Computed values

Within r2SCAN, Ti₂FeCo₂Sb₂ (#115) is found to have a formation energy of -0.36 eV per atom.
BaGaSn (#186) was studied in r2SCAN, where its formation energy equals -0.67 eV per atom.